Computed values

dried amorphous SiO2, with strained, exposed Si and 1.4 free OH per nm², reaction O-H* + SiMe3(NMe2) → O-SiMe3* + HNMe2 (SiMe3(NMe2) = (dimethylamino)trimethylsilane), 1.45 nm² cell, gas at 10 Pa by transition-state theory on optB88-vdW//r2SCAN+rVV10 (remark: r2SCAN+rVV10 missed its lab check on sticking probabilities; one patch of a glass that a learned potential made; the slab has a lower form; with estimated vibrations) → log10 of the rate constant of the reaction from the adsorbed state in s⁻¹ (250 °C) 2.5